Computed values

With RPBE, we obtain for ordered CuIn0.5Al0.5O2 (space group No. 187) (remark: doubtful: it includes the strain energy of another functional's geometry) a heat of formation of -1.3 eV per atom. With PET-OMAD-S (machine-learned potential), we obtain for Ga2B4N3P3 (space group Cm) a heat of formation of -0.2 eV per atom. Calculations on WMoN2 (space group Pmm2) with r2SCAN meta-GGA yield a heat of formation of -0.3 eV per atom. With PET-OMat-S (machine-learned potential), we obtain for YSc4N5 (space group No. 12) a heat of formation of -1.9 eV per atom. With vdW-DF-C09, we obtain for chalcopyrite silver selenogallate (space group No. 122) a heat of formation of -0.4 eV per atom. Experimentally, it has a formation enthalpy of -239.4 kJ/mol, or -0.6203 eV/atom (298 K, EMF). With optB88-vdW, we obtain for Hf2ZrCN2 (space group Pm) (remark: doubtful: it includes the strain energy of another functional's geometry) a heat of formation of -1.8 eV per atom. Calculations on AlCu (space group No. 123) with SevenNet-l3i5 (machine-learned potential) (remark: doubtful: it relaxed to a cell whose proportions differ from the given one's by over 8%) yield a heat of formation of -0.2 eV per atom. Measurements on AlCu (C2/m) find a formation enthalpy of -9.8 kcal/mol (298 K). Calculations on TaMoS4 (space group No. 59) with PET-OMat-S (machine-learned potential) (remark: doubtful: it includes the strain energy of another functional's geometry) yield a heat of formation of -0.9 eV per atom. Calculations on ordered Hf0.5Zr0.5SeTe (space group No. 10) with PBE+D3(BJ) yield a heat of formation of -1.1 eV per atom. With MACE-MPA-0 (machine-learned potential), we obtain for a sheet of AlFeP2S6 a heat of formation of -0.4 eV per atom. With DFT (PBEsol), we obtain for MnCoNi (space group No. 156) a heat of formation of 0.0 eV per atom. Calculations on BiGaTa2Se8 (space group P2) with PBE+D3(BJ) yield a heat of formation of -0.5 eV per atom.